First-principles data

formula	case	method	remark	result
a-HfO₂ (6.7 OH/nm²)	reaction AlMe3 → AlMe2* + Me* (AlMe3 = trimethylaluminium), 1.19 nm² supercell	r2SCAN+rVV10	one patch of a glass that a learned potential made	bond distance of the new Al-O bond in the final state 1.83 Å; bond distance of the new C-Hf bond in the final state 2.32 Å
a-Ta₂O₅ with 4.7 OH/nm²	reaction O-H* + AlEt3 → O-AlEt2* + C2H6 (first ligand exchange), 1.27 nm² surface cell	r2SCAN+rVV10	one patch of a glass that a learned potential made	product-state bond length of the newly formed Al–O bond 1.84 Å
AlN(0001) with 0.75 ML NH₂ + 0.25 ML NH₃ on the surface Al atoms	reaction NH2* + AcOH → OAc* + NH3 (AcOH = acetic acid), 1.00 nm² supercell	r2SCAN+rVV10	the polar slab has an unscreened field	bond distance of the new Al-O bond in the final state 1.84 Å
a-Al₂O₃ (7.2 OH/nm²)	reaction OH* + Si(nBu)(OH)3 → C4H11O3Si* + H2O (Si(nBu)(OH)3 = butyltrihydroxysilane), 1.11 nm² supercell	r2SCAN+rVV10	one patch of a glass that a learned potential made; the slab has a lower form	bond distance of the new Al-O bond in the final state 1.84 Å
α-cristobalite SiO2(101) with 4.9 single silanols per nm²	reaction O-AlMe2* + H2O → O-AlMe(OH)* + CH4 (co-reactant's ligand exchange; following O-H* + AlMe3 → O-AlMe2* + CH4; the grafted Al is bonded to one O and one OH of the surface), 1.63 nm² cell	r2SCAN+rVV10	-	product-state bond length of the newly formed Al–O bond 1.71 Å; product-state bond length of the newly formed H–O bond 0.97 Å
a-InGaZnO₄ (6.9 OH/nm²)	reaction O-H* + AlMe2(OiPr) → O-AlMe(OiPr)* + CH4 (first ligand exchange), 1.16 nm² supercell	r2SCAN+rVV10	one patch of a glass that a learned potential made	product bond length r(Al–O) for the newly formed bond 1.78 Å
2×1-reconstructed Ge(100) with OH and H sharing each dimer and no alternation of the OH side along the row	reaction O-H* + AlCl3 → O-AlCl2* + HCl (first ligand exchange), 1.28 nm² surface cell	r2SCAN+rVV10	-	product-state bond length of the newly formed Al–O bond 1.72 Å